Calculated properties

Compound	Space group	System	Functional	Result
ordered Ta0.8Nb0.2C	No. 166	-	AM05	DOS within ~0.2 eV of EF 0.339 states/eV per atom
LiSbMn2O6	No. 99	-	PBE+U	maximum local spin moment 3.190 μB
calcite-type ZnCO3	-	(10-10) in-plane biaxial strain of +3%	DFT (PBE)	mh* (harmonic average over directions) 1.619 m₀; elastic strain energy 8.674 meV atom⁻¹; mean in-plane stress σ∥ (positive = tensile) 4.596 GPa
MoS2	-	sheet, +0.5% biaxial strain in its plane	REBO (force field)	elastic strain energy 0.897 meV atom⁻¹; mean in-plane stress (σxx + σyy)/2 (negative in compression) 0.983 N/m
Ga5AlN6	No. 146	+1% uniaxial deformation along [0001]	PBEsol+D3(BJ)	calculated band gap 2.24 eV
Ti2Ta3NbN6	P-6m2	-	SevenNet-l3i5 (machine-learned potential)	V/N 10.5 Å3/atom
Fe3Zn6Al4	No. 194	-	DFT (PBE)	maximum local spin moment 1.690 μB
Au2In	No. 194	-	LAK	DOS within ~0.2 eV of EF 0.282 states/eV per atom